First-principles data

rhombohedral LaScSe$_{2}$ [R-3m, #166]
functional: r2SCAN
real dielectric function ε$_{1}$(633 nm): -2.1
dielectric loss factor ε″ at 633 nm wavelength: 2.8

rhombohedral Zn$_{6}$As$_{5}$ [R-3c, #167]
functional: r2SCAN
interband ε$_{2}$ at 3 eV: 23
interband ε$_{2}$ at 5 eV: 11

CaZn(AsO4)F [C2/c]
functional: r2SCAN
electron effective mass at 13° from [101]: 0.46 m₀
conduction-band effective mass normal to that direction: 0.42 m₀

tetragonal Sc$_{5}$Mg$_{2}$Pd$_{2}$Pt [P4/mbm, #127]
functional: r2SCAN
ΔE$_{f}$: -0.66 eV per atom

hexagonal Ca$_{3}$Al$_{5}$ [P6$_{3}$/mmc, #194]
functional: r2SCAN
ΔE$_{f}$: -0.32 eV per atom

GdTaO4 [Cmc21]
functional: r2SCAN
occupation n_5d per Gd atom: 1.1
VBM-referenced center of mass of the occupied Gd 5d partial DOS: -2.63 eV
occupation n_4f per Gd atom: 7.1
VBM-referenced center of mass of the occupied Gd 4f partial DOS: -2.52 eV
occupation n_5d per Ta atom: 2.3
VBM-referenced center of mass of the occupied Ta 5d partial DOS: -3.68 eV

monoclinic Sr$_{2}$YAg$_{5}$S$_{6}$ [C2/m, #12]
functional: HSE06
calculated min. direct gap: 2.30 eV
calculated E$_{g}$^SOC: 2.28 eV

tetragonal Zr$_{4}$GaGe$_{7}$ [I-4m2, #119]
functional: r2SCAN
mean imaginary dielectric constant ε₂ due to interband transitions at wavelengths of 800 to 2500 nm: 35

rhombohedral Mg$_{2}$PtGaO$_{6}$ [R3, #146]
functional: r2SCAN
elastic modulus c$_{11}$: 312 GPa
elastic modulus c$_{12}$: 144 GPa
elastic modulus c$_{13}$: 132 GPa
elastic modulus c$_{33}$: 280 GPa
elastic modulus c$_{44}$: 86.1 GPa
elastic modulus c$_{14}$: 10.3 GPa

tetragonal Cs$_{2}$BaPa$_{2}$O$_{7}$ [I4/mmm, #139]
functional: r2SCAN shifted to the HSE06 gap
E$_{onset}$ (direct absorption, α = 1/μm): 5.37 eV
calculated offset of the absorption onset above the band gap: 0.48 eV
E$_{onset}$ (direct absorption, α = 10/μm): 5.93 eV
direct absorption coefficient at 589 nm: 0.00 per μm
maximum theoretical PV efficiency for a 0.5-micrometer-thick absorber (direct absorption only): 0.0 %

orthorhombic MgGaF$_{5}$ [P2$_{1}$2$_{1}$2$_{1}$, #19]
functional: r2SCAN
K/μ: 1.92
longitudinal sound velocity: 5.58 km/s
speed of sound (transverse waves): 3.09 km/s
mean sound velocity v$_{m}$: 3.45 km/s
Θ$_{D}$: 459 K
minimum lattice thermal conductivity: 1.3 W/m-K

monoclinic Ra$_{4}$SnI$_{4}$ [C2/m, #12]
functional: r2SCAN+rVV10
ΔE$_{f}$: -1.57 eV per atom

tetragonal Fe$_{3}$Rh$_{12}$Pt [P4/mmm, #123]
functional: r2SCAN
atomic volume: 13.6 Å3/atom

orthorhombic InTa$_{3}$O$_{9}$ [Pnma, #62]
functional: r2SCAN
occupation n_2p per O atom: 4.9
VBM-referenced center of mass of the occupied O 2p partial DOS: -3.08 eV

monoclinic RbHg$_{5}$Br$_{11}$ [C2/m, #12]
functional: HSE06
calculated band-gap energy: 3.20 eV

rhombohedral Ba$_{7}$Ru$_{4}$O$_{15}$Cl$_{2}$ [R-3m, #166]
functional: r2SCAN
K/μ: 2.40
longitudinal sound velocity: 4.41 km/s
speed of sound (transverse waves): 2.28 km/s
mean sound velocity v$_{m}$: 2.56 km/s
Θ$_{D}$: 290 K
minimum lattice thermal conductivity: 0.73 W/m-K